alpha-tin monoxide in P4/nmm, Y–K complex (Y_Sn–K_Sn), q = 0; r²SCAN (remark: such values missed their lab check, which had only other elements); ΔE_B(Sn 3d) relative to the perfect crystal (initial state, mean of 2 atoms 4.8 Å from the defect centre) 0.07 eV; initial-state Sn 3d BE shift vs. pristine bulk (one atom, 4.9 Å from defect center) -0.26 eV; initial-state Sn 3d BE shift vs. pristine bulk (one atom, 5.5 Å from defect center) 0.07 eV